First-principles data

At the PBE level, rhombohedral BiAlO3 in R3c (at 2.5 GPa, started as P1) shows an enthalpy difference with respect to the R3c structure of 0.000 meV per atom.